{"compound": "ordered Hg0.25Mg0.375Zn0.375S0.5Se0.5", "space_group": "P1", "method": "PBEsol+D3(BJ)", "remark": "doubtful: it includes the strain energy of another functional's geometry", "energy of mixing from HgZn3S2Se2 and HgMg3S2Se2 in the Cm structure [meV/atom]": 6.908}